Simulation summary

With WC, we obtain for theta-Al2Cu (space group I4/mcm, tetragonal) a mean density of states in a window of roughly ±0.4 eV centred on E_F of 0.340 states/eV per atom.
With optB88-vdW, we obtain for a neutral Cu-on-In antisite defect in CaCuIn intermetallic (space group P31m, trigonal) (27-atom supercell, elemental reference states) (remark: doubtful: it includes the strain energy of another functional's geometry) an E_f of 0.75 eV.
With PET-OMat-S (machine-learned potential), we obtain for Mn-site Cu (site 2 of 3) in TaMn5Al4 intermetallic (space group P4/mmm, tetragonal) (substituted fraction x = 1/20) a ΔE_sub of 0.55 eV.
Calculations on Hf2Ge (hafnium germanide) (space group I4/mcm, tetragonal) with v2-sregTM yield a mean density of states in a window of roughly ±0.4 eV centred on E_F of 0.427 states/eV per atom.
With HSE, we obtain for Sr2Ag2ZrS5 (strontium silver zirconium sulfide) (space group C2/m, monoclinic) an atomic volume of 22.6 Å³/atom.
Calculations on the (11-20) surface of TaNbC (space group P3m1) (4.7 Å film) with DFT-LDA yield a mean density of states in a window of roughly ±0.2 eV centred on E_F of 0.877 states/eV per atom.
Calculations on a sheet of HfTaSe (space group P4/nmm) (3 layers) with HSE06+D3(BJ) yield a mean density of states in a window of roughly ±0.2 eV centred on E_F of 0.457 states/eV per atom.
With HSE, we obtain for Br2 Cl4 Te1 Tl2 (space group I4/m, tetragonal) an E_f of -0.79 eV atom⁻¹.
With OFR2, we obtain for TaMo6 intermetallic (space group R-3, rhombohedral) (remark: doubtful: it includes the strain energy of another functional's geometry) an E_f of -0.06 eV atom⁻¹.
With r2SCAN+D3(BJ), we obtain for a free-standing 2D crystal of As1 P1 (space group R-3m, rhombohedral) (number of layers: 2) a cleavage energy of 0.53 J m-2.
With AM05, we obtain for Sr-site Bi in As1 I1 Sr2 (space group R-3m, rhombohedral) (substituted fraction x = 1/14) a calculated widest DOS gap near the Fermi level E_F of 1.251 eV and a calculated E_LUMO − E_HOMO of 0.062 eV.
Calculations on the (010) surface of Rh2B (space group Pnma) (7.5 Å film) with GGA-PBEsol yield a mean density of states in a window of roughly ±0.2 eV centred on E_F of 1.039 states/eV per atom.
Calculations on a neutral missing Cs atom in Cs2NaTlF6 (cesium sodium thallium fluoride) (space group Fm-3m, cubic) (40 atoms/cell) with PBEsol+D3(BJ) yield a net μ_spin per cell of 1 μ_B and a largest local spin magnetic moment μ_spin of 0.040 μ_B.
With GGA-PBEsol, we obtain for the (001) surface of VP4 (space group C2/c) (10.8 Å film) a calculated energy band gap of 0.00 eV.
With HSE, we obtain for a (110) slab of HgSb2 (mercury antimonide) (space group I41/amd, tetragonal) (film thickness 8.2 Å) an E_vac − E_CBM of 3.68 eV.
With r²SCAN, we obtain for Si substituting for Ga (site 4 of 4) in InGa4Al3As8 (space group Pm) (1 in 16) (remark: doubtful) a ΔE_sub of 1.56 eV.
Calculations on Sn substituting for Mg in Mg2YPt9 (space group P4/mmm) (1 in 4) with r2SCAN+SOC (remark: doubtful: it includes the strain energy of another functional's geometry) yield a ΔE_sub of 0.77 eV.
Calculations on a neutral Ga vacancy (site 4 of 6) in Ga6AlP6As (space group R3m) (42-atom cell, from the pure elements) with r2SCAN+rVV10 (remark: doubtful) yield an E_f of 3.64 eV.
Calculations on VW4Sn intermetallic (space group Amm2, orthorhombic) with r²SCAN yield an atomic volume of 16.1 Å³/atom.
With GGA-PBEsol, we obtain for the (110) surface of Pt5Al (space group P4/mmm) (7.9 Å film) a calculated energy band gap of 0.00 eV.
With GGA-PBEsol, we obtain for a (010)-oriented slab of AuSn4 intermetallic (≈12-Å-thick layer) a work function φ of 4.07 eV.
With TM, we obtain for a neutral missing Ta atom (next to 5 Se and 1 Te) in Mo2 Se5 Ta2 Te3 (space group P1, triclinic) (24-atom supercell, elemental reference states) (remark: doubtful: it includes the strain energy of another functional's geometry) an E_f of 3.44 eV.
Calculations on Ba3Ca4 intermetallic (space group I4/mmm, tetragonal) with PET-MAD-S 1.6 (machine-learned potential) (remark: doubtful: it relaxed to a cell whose proportions differ from the given one's by over 8%) yield an atomic volume of 51.6 Å³/atom.
With optB88-vdW, we obtain for Hf1 O6 Si1 Sn2 (space group R3, rhombohedral) a conduction-band effective mass of 0.97 mₑ.